DFT results

With PBEsol, we obtain for Mg2HgZn3S6 in P3m1 a lowest zone-center optical phonon frequency (negative if imaginary) of 24.77 1/cm. Calculations on InBAl2Sb4 in I-4 with PBEsol yield a volume per atom of 27.1 Å3/atom. With PBEsol, we obtain for WSc5YO12 in P1 ((001) biaxial strain, ε = -2%) an ε(0) of 27.0. With HSE06, we obtain for Ge7C in Amm2 (-0.8% biaxial strain in the (001) plane) a DOS near EF (about ±0.2 eV) of 0.047 states/eV per atom, an E(ε) − E(0) of 1.248 meV/atom and a mean in-plane stress σ∥ (positive = tensile) of -1.294 GPa. With r2SCAN, we obtain for CsS in P-6m2 a computed smallest valence-to-conduction band gap at the same k-point of 2.354 eV. With LDA, we obtain for Hg2CdS3 in Cc a computed electronic band gap of 0.00 eV. Calculations on Ru2TbB2 in I4/mmm with PBEsol yield a computed electronic band gap of 0.00 eV. With r2SCAN, we obtain for PbZnS2 in Pmn21 an E_form of -0.77 eV atom⁻¹. With r2SCAN, we obtain for KGeSb in P6_3mc a hole eff. mass (directional harmonic avg.) of 0.292 m₀. With r2SCAN, we obtain for Pb2H2O2ClBr in P3m1 a lowest zone-center optical phonon frequency (negative if imaginary) of 30.58 1/cm, a mean high-frequency relative permittivity of 4.292, a n_avg (long-wavelength limit, mean over directions) of 2.072 and a ne − no of 0.083. Calculations on TiTlAuAg2S4 in P-42m with MACE-MPA-0 (machine-learned potential) (remark: without LO-TO splitting) yield a highest phonon wavenumber at q = 0 (without LO–TO splitting) of 354 1/cm. With PBEsol, we obtain for MgAs2 in I4_122 a computed electronic band gap of 0.71 eV. With HSE06, we obtain for In2LaO4I in P4/mmm an E_form of -1.82 eV atom⁻¹. Calculations on LiAgSrSi2 in I-4m2 (constrained to the SrAgCuSi2 lattice) with PBEsol yield a DOS near EF (about ±0.2 eV) of 0.345 states/eV per atom, a ħω_p (directional average) of 5.008 eV, an ab-plane unscreened plasma frequency of 4.599 eV, a free-carrier plasma energy in the c direction of 5.739 eV, a (ρλ)_avg over directions of 13.99 10⁻¹⁶ Ω m² and a basal-plane resistivity scaling figure of merit (ρ0λ) of 16.30 10⁻¹⁶ Ω m². With MACE-MPA-0 (machine-learned potential), we obtain for stannite Cu2CdSnS4 in I-42m an E_form of -0.42 eV atom⁻¹. With MACE-MPA-0 (machine-learned potential), we obtain for AlPtSr2 in R3m a compression modulus of 24 GPa. With r2SCAN, we obtain for Hf4C3N in P4/mmm a computed electronic band gap of 0.00 eV. With LDA, we obtain for KSe in P63/mmc a volume per atom of 30.7 Å3/atom. With r2SCAN, we obtain for HfSc2P2 in Immm a crystal density of 5.323 g cm⁻³, a mean nearest-neighbour distance of 2.563 Å, an a of 3.655 Å, a b-axis length of 5.183 Å, a unit cell dimension c of 10.88 Å and a mean distance between the phosphorus site and the 6 closest atoms of 2.573 Å. With PBEsol, we obtain for ordered Mg0.25Cd0.75S0.75Se0.25 in P3m1 ((0001) biaxial strain, ε = +1.2%) an E(ε) − E(0) of 1.983 meV/atom and a mean in-plane stress σ∥ (positive = tensile) of 1.052 GPa. With r2SCAN, we obtain for CoIrW2 in P4/mmm a crystal density of 18.47 g cm⁻³, a mean nearest-neighbour distance of 2.650 Å, an a of 2.712 Å, a unit cell dimension c of 7.563 Å and a mean distance between the cobalt site and the 12 closest atoms of 2.656 Å. Calculations on MoSiB4 in Immm with LDA (remark: doubtful: it includes the strain energy of another functional's geometry) yield an E_form of 0.05 eV atom⁻¹. Calculations on ordered BeSn0.5Si0.5As2 in I-4 with PET-OMat-S (machine-learned potential) yield a lowest zone-center optical phonon frequency (negative if imaginary) of 93.48 1/cm. With PBEsol, we obtain for V5Al in Cmmm (remark: without LO-TO splitting) a highest phonon wavenumber at q = 0 (without LO–TO splitting) of 389 1/cm.